Simulation summary

Task: estimate the r²SCAN+rVV10 result for monoclinic Ba4BiAsBr2 in P2/m, No. 10.
Answer: me* (6° from a*) 0.43 m_e, electron effective mass me* along the b direction 0.45 m_e and me* at 6° from c 0.48 m_e

Task: estimate the r²SCAN result for RuP3O9 in P21/c.
Answer: electron effective mass at 4° from the a axis 4.2 m_e and electron effective mass at 4° from c* 26 m_e

Q: What does r²SCAN+rVV10 give for rhombohedral BiSiSe3 in R-3, No. 148?
A: The me* (∥ ab) is 0.16 m_e and the electron effective mass along c is 0.53 m_e.

Task: estimate the r²SCAN result for monoclinic SrEu(OH)2Br2 in Cm, No. 8.
Answer: electron effective mass me* along the b direction 0.31 m_e, effective mass of electrons at an angle of 7° to [10−1] 0.38 m_e and effective mass of electrons at an angle of 20° to [101] 0.46 m_e

Task: estimate the r²SCAN result for orthorhombic RbRa2BiO5 in Immm, No. 71.
Answer: electron effective mass along c 0.48 m_e, electron effective mass along a 0.50 m_e and electron effective mass me* along the b direction 0.99 m_e

Task: estimate the r²SCAN+rVV10 result for rhombohedral LiCmPo2 in R-3m, No. 166.
Answer: me* (∥ ab) 0.39 m_e and electron effective mass along c 0.64 m_e

Q: What does r²SCAN give for monoclinic Cs2Rb4Zn2O5 in C2/m, No. 12?
A: The me* along [101] is 0.36 m_e, the electron effective mass me* along the b direction is 0.40 m_e and the me* along [10−1] is 0.49 m_e.

Q: What does r²SCAN+rVV10 give for SrMgCdCl6 in P-31c?
A: The me* (∥ ab) is 0.52 m_e and the electron effective mass along c is 0.61 m_e.